Computed values

At the r2SCAN+U level, sodium vanadium oxyphosphate (NaVO(PO₄)) in P2₁/c, No. 14 shows a m* of holes at 6° from the normal to (100) of 2.0 m_e and an effective mass of holes in the b direction of 14 m_e. According to r2SCAN+U+rVV10, NaLi₂MnBr₆ in P1, No. 1 has a hole mass 20° off the (010) normal of 2.9 m_e, a hole effective mass along a direction 19° from [11̄1̄] of 6.2 m_e and an effective mass of holes at 9° to the a-axis of 11 m_e. According to r²SCAN, AcSF in P4/nmm, No. 129 has an in-plane (ab) hole effective mass of 1.7 m_e and a c-axis hole effective mass of 1.0 m_e. At the r2SCAN+rVV10 level, NH4K5Zn4Sn5S17 in I-4m2 shows an in-plane (ab) hole effective mass of 2.0 m_e and a c-axis hole effective mass of 1.7 m_e. At the r²SCAN level, Ge3Ir2Te3 in R-3 shows an in-plane (ab) hole effective mass of 0.15 m_e and a c-axis hole effective mass of 0.16 m_e. According to r2SCAN+U, Hg₂VF₈ in C2/m, No. 12 has a valence-band hole effective mass at an angle of 13° to c of 22 m_e and a m* of holes at 13° from the normal to (100) of 26 m_e. At the r2SCAN+rVV10 level, matlockite-type barium hydride bromide shows an in-plane (ab) hole effective mass of 2.6 m_e and a c-axis hole effective mass of 0.53 m_e. According to r2SCAN+rVV10, manganese selenogallate (MnGa₂Se₄) in P4̄2m, No. 111 has an in-plane (ab) hole effective mass of 0.61 m_e and a c-axis hole effective mass of 1.7 m_e. According to r2SCAN+rVV10, C6H18Cl2N18NiO4 in P3 has a c-axis hole effective mass of 22 m_e. According to r2SCAN+rVV10, Tl₂ZnSnS₄ in I4̄2m, No. 121 has an in-plane (ab) hole effective mass of 0.45 m_e and a c-axis hole effective mass of 3.4 m_e. According to r2SCAN+rVV10, CsCuBrCl in Cmcm, No. 63 has a c-axis hole effective mass of 1.7 m_e and an a-axis hole effective mass of 3.9 m_e. According to r²SCAN, CsPtIO₆ in P312, No. 149 has an in-plane (ab) hole effective mass of 11 m_e and a c-axis hole effective mass of 41 m_e. According to r2SCAN+rVV10, hafnium trisulphide (HfS₃) in P2₁/m, No. 11 has an effective mass of holes in the b direction of 0.41 m_e, an a-axis hole effective mass of 1.2 m_e and an effective mass of holes along c* of 5.0 m_e. According to r2SCAN+rVV10, Rb2Ga2As2O in C2/m has an effective mass of holes in the b direction of 0.26 m_e, a valence-band hole effective mass at an angle of 4° to c of 3.6 m_e and a m* of holes at 4° from the normal to (100) of 4.1 m_e. At the r2SCAN+rVV10 level, TlSbSe₂ in P2₁/m, No. 11 shows an effective mass of holes at 18° to the a-axis of 0.20 m_e, an effective mass of holes in the b direction of 0.37 m_e and a mh at 18° to the (001) plane normal of 1.2 m_e. According to r²SCAN, Yb₅Ru₂O₁₂ in C2/m, No. 12 has an effective mass of holes in the b direction of 1.8 m_e, a c-axis hole effective mass of 3.7 m_e and a hole effective mass along a* of 20 m_e. At the r2SCAN+rVV10 level, Cs₅NbS₄Br₂ in Amm2, No. 38 shows an a-axis hole effective mass of 1.5 m_e and a c-axis hole effective mass of 44 m_e. At the r²SCAN level, Na₂Li₃AuO₄ in C2/m, No. 12 shows a hole effective mass along a direction 2° from [101] of 1.8 m_e, an effective mass of holes in the b direction of 3.2 m_e and a hole effective mass along [101̄] of 7.7 m_e. At the r2SCAN+rVV10 level, C₂H₈Cl₂MnN₄O₂ in Iba2, No. 45 shows a c-axis hole effective mass of 3.8 m_e and an effective mass of holes in the b direction of 41 m_e. At the r2SCAN+U level, KWO(P₂O₇) in P2₁/c, No. 14 shows an a-axis hole effective mass of 2.1 m_e. According to r2SCAN+rVV10, RbTaCl₆ in R3̄m, No. 166 has an in-plane (ab) hole effective mass of 1.2 m_e and a c-axis hole effective mass of 4.1 m_e. According to r²SCAN, BaPdV₂O₈ in P3̄, No. 147 has an in-plane (ab) hole effective mass of 5.1 m_e and a c-axis hole effective mass of 1.8 m_e. At the r2SCAN+rVV10 level, dipotassium selenide (K₂Se) in Pnma, No. 62 shows an a-axis hole effective mass of 3.6 m_e, an effective mass of holes in the b direction of 4.5 m_e and a c-axis hole effective mass of 8.8 m_e. According to r2SCAN+rVV10, FrMnCmSe₃ in Cmcm, No. 63 has an a-axis hole effective mass of 2.4 m_e, a c-axis hole effective mass of 4.5 m_e and an effective mass of holes in the b direction of 4.5 m_e. According to r2SCAN+rVV10, Cs₂Ho₂HfS₆ in C2/m, No. 12 has an effective mass of holes in the b direction of 0.56 m_e, an a-axis hole effective mass of 0.58 m_e and an effective mass of holes along c* of 33 m_e. According to r²SCAN, BiPdSbO₆ in P3̄1c, No. 163 has an in-plane (ab) hole effective mass of 3.1 m_e and a c-axis hole effective mass of 1.1 m_e. At the r²SCAN level, Ba3InAl2O8 in C2/m shows a m* of holes at 15° from the normal to (100) of 1.9 m_e, an effective mass of holes in the b direction of 3.5 m_e and a valence-band hole effective mass at an angle of 15° to c of 4.4 m_e. According to r2SCAN+rVV10, C₁₁H₁₉NO in P2₁, No. 4 has an effective mass of holes in the b direction of 2.6 m_e, a m* of holes at 8° from the normal to (100) of 3.7 m_e and a valence-band hole effective mass at an angle of 8° to c of 8.8 m_e. At the r²SCAN level, Na₄In₃AsS₈ in R3̄m, No. 166 shows an in-plane (ab) hole effective mass of 0.92 m_e and a c-axis hole effective mass of 5.8 m_e. According to r2SCAN+rVV10, Cs₂In₆Ge₃Te₁₄ in P3̄m1, No. 164 has an in-plane (ab) hole effective mass of 0.80 m_e and a c-axis hole effective mass of 2.5 m_e. At the r2SCAN+rVV10 level, Ho₃NTe₃ in P2₁/c, No. 14 shows a hole effective mass along a direction 13° from [101] of 0.22 m_e, a hole effective mass along a direction 9° from [101̄] of 0.71 m_e and an effective mass of holes in the b direction of 1.0 m_e. According to r2SCAN+rVV10, NaTlTcCl6 in P-31c has an in-plane (ab) hole effective mass of 3.0 m_e and a c-axis hole effective mass of 1.4 m_e.